DFT results

Task: estimate the RPBE on r²SCAN geometries result for Zn substituting for Zr in amorphous Ru50Zr50 (sample mean, one value per site) (remark: not checked against measurements; a learned potential made the glass; only 1 site gave a value; sites were chosen for an easy hop of the host's atom).
Answer: binding energy to a neighbouring Zr vacancy (positive if they attract) -0.02 eV and barrier to hop into a neighbouring Zr vacancy 0.24 eV